Q: What does r2SCAN on r2SCAN+rVV10 geometries give for a surface Cu atom (bonded to 9 Cu, and to Sn of the adsorbate; level with the adsorbate-free surface's top heavy atom; one of 2 alike) beside intact adsorbed Sn(NMe2)4 on clean Cu(111) (coverage 0.67 per nm²) (remark: partly dissociated, with a bond stretched by over 18%; at best metastable, as a reacted form is lower)?
A: The initial-state Bader charge of Cu (no core hole) is -0.08 e and the Cu Bader charge (core-hole state, incl. hole charge) is 0.41 e.